Calculated properties

| compound | space group | case | functional | calculated band gap [eV] | experiment |
|---|---|---|---|---|---|
| YAl5N6 | P4/mmm, #123 | - | HSE06@PBE | 1.84 | - |
| AgK5Se3 | P-62m, #189 | - | DFT (PBE) | 1.03 | - |
| W5Ge3 | P6_3/mcm, #193 | (0001) plane strained biaxially by +0.75% | DFT (r2SCAN) | 0.00 | - |
| cubic perovskite ZrBaO3 | - | - | DFT (PBEsol) | 3.11 | band gap 5.33 eV (cubic perovskite) |